Calculated properties

Ti at the coincidence boundary between Cu (111) and hexagonal wurtzite AlN (0001) terminated by Al, interfacial solute density of one atom per 0.72 nm², 13:9 surface cells in coincidence at 13.9°, AlN side strained by -2.2% and -2.2%; r2SCAN (remark: not checked against measurements; an idealized interface, with no sites tried inside the AlN; the conductor would break within itself first; includes a transfer of charge that parted faces wouldn't have); surface segregation energy, substitutional solute in bulk Cu to the AlN fracture surface, negative if bound 1.24 eV
Au at the Cu(111)‖3C-SiC(111) coincidence interface, SiC being Si-terminated, interfacial solute density of one atom per 0.72 nm², 13:9 surface cells in coincidence at 13.9°, SiC side strained by -1.4% and -1.4%; r2SCAN (remark: not checked against measurements; an idealized interface, with no sites tried inside the SiC; the conductor would break within itself first; includes a transfer of charge that parted faces wouldn't have); surface segregation energy, substitutional solute in bulk Cu to the SiC fracture surface, negative if bound -0.54 eV